PBEsol gives CsRb2ScF6 in Fm-3m (remark: doubtful: the cell and its end members may not have kept one structure) an excess enthalpy over a mechanical mixture of Fm3̄m Cs₃ScF₆ and Fm3̄m Rb₃ScF₆ of 42.26 meV atom⁻¹.